[hybrid DFT (HSE06)] monoclinic HfO2 [P21/c], In on Hf's site next to interstitial H, charge -1, spin 1/2, about C1 symmetry (remark: this charge is never the stable one): summed spin population Σρ(H) = 0.01 electrons, summed spin population Σρ(Hf) = 0.64 electrons, summed spin population Σρ(In) = 0.00 electrons, summed spin population Σρ(O) = 0.35 electrons